DFT results

Formula, Symmetry, Case, expt., Method, Result
CaPd₂P₄ (calcium palladium phosphide), I4/mmm, on the lattice of BaPd2P4, -, DFT-HSE06, theoretical bandgap 0.00 eV
Pt, Fm-3m, +1% uniaxial strain along [001], "unstrained Pt (Fm-3m): resistivity = 9.8 μΩ cm (annealed), resistivity = 10 μΩ cm (293 K, wire), electron–phonon coupling constant = 0.6 (empirical, from tunnelling, Tc and specific heat)", DFT-PBEsol, basal-plane resistivity due to electron-phonon scattering at room temperature 7.912 micro-ohm cm; phonon contribution to the c-axis resistivity at room temperature 7.780 micro-ohm cm; electron-phonon coupling constant λ 0.537; electron MFP at room temperature 5.886 nm
CrAlF₆ (chromium aluminum fluoride), R-3, -, -, DFT-r2SCAN, maximum atom-resolved spin moment 2.554 μ_B
Mo4SiC2P, P-6m2, -, -, HISS+SOC, density of states N(E) averaged over approximately EF ± 0.2 eV 0.472 states/eV per atom